hexagonal Ir₂Mo₃Ni (space group P6̄m2) by WC => density of states within about 0.2 eV of the Fermi level 0.899 states/eV per atom
tetragonal Ag₄CdSc₅ (space group P4/mmm) by HSE06 (remark: doubtful: the average over energy may be far from the value at the Fermi level itself, and can even change the other way) => density of states within about 0.2 eV of the Fermi level 0.604 states/eV per atom
orthorhombic AlAs₂Hf₅Zr (space group Amm2) by r²SCAN+SOC => density of states within about 0.2 eV of the Fermi level 0.261 states/eV per atom
orthorhombic Pt₃Ti₂ (space group Cmcm), uniaxial [001] strain of +2.4%, laterally clamped by r²SCAN => density of states within about 0.2 eV of the Fermi level 0.583 states/eV per atom, energy relative to the unstrained cell 8.392 meV/atom, uniaxial stress, positive in tension 7.279 GPa
orthorhombic ordered Ta₀.₇₅Nb₀.₂₅N (space group Imm2), (010)-plane biaxial strain: +1% by rSCAN => density of states within about 0.2 eV of the Fermi level 0.035 states/eV per atom
hexagonal CrMoN₄V₂ (space group P6̄m2) by HSE06 => density of states within about 0.2 eV of the Fermi level 0.346 states/eV per atom
In2Al2P3Sb (space group R3m), -2% biaxial strain in the (11-20) plane by PBEsol => density of states within about 0.2 eV of the Fermi level 0.089 states/eV per atom, energy relative to the unstrained cell 7.443 meV/atom, mean in-plane stress, positive in tension -2.351 GPa
tetragonal CuSbSn (space group I4mm) by HSE06+D3(BJ) => density of states within about 0.2 eV of the Fermi level 0.337 states/eV per atom, mean Fermi velocity 10.18 10⁵ m/s
orthorhombic B₄NPSb₂ (space group Pmm2) by TM => density of states within about 0.2 eV of the Fermi level 0.075 states/eV per atom
TaPt2S2Se4 (space group P3m1) by TASK => density of states within about 0.2 eV of the Fermi level 0.233 states/eV per atom
trigonal C₄Nb₂SiZr (space group P3m1) by MS2 => density of states within about 0.2 eV of the Fermi level 0.187 states/eV per atom
LaZr (space group Pm-3m) by r²SCAN (remark: doubtful) => density of states within about 0.2 eV of the Fermi level 1.477 states/eV per atom, mean Fermi velocity 3.073 10⁵ m/s